Simulation summary

## (100) Li2SiTeS2 surface (Cmc21), against: water
band alignment (HSE06, as a correction to r2SCAN+rVV10) results
HSE06 limiting driving force for water splitting at pH 7 on the most stable surface: 0.73 eV

## (010) ordered Mg0.75Cd0.25Te surface (Pmn21), against: water
band alignment (HSE06, as a correction to r2SCAN+rVV10) results
HSE06 limiting driving force for water splitting at pH 7 on the most stable surface: 0.80 eV

## (101) Al2CuLiSe4 surface (P2221)
band alignment (HSE06, as a correction to r2SCAN+rVV10) results
remark: from the mean of two faces 0.9 eV apart
HSE06 limiting driving force for water splitting at pH 7 on the most stable surface: 0.63 eV